Simulation summary

Crystal; Symmetry; Theory; Result; experimental value
SnInSeCl; P4/nmm; r2SCAN; electron effective mass m* 0.26 m_e; -
GeAs2Te4; I4/mmm; r2SCAN; "density ρ 6.24 g/cc; decomposition energy (negative if stable) 160 meV atom⁻¹; E_coh 2.54 eV/atom; D(EF) 0.43 per eV per atom"; GeAs2Te4 (trigonal, R-3m): density = 6.26 g/cm³ (X-ray density)